DFT results

crystal; space group; method; B_0 [GPa]
Hf3Ge2; P4/mbm; PBEsol; 143